formula, symmetry, theory, remark, highest-frequency Γ mode without LO–TO splitting [cm^-1]
TiZrSe₄Br₄, #5, r²SCAN+D3(BJ), without LO-TO splitting, 335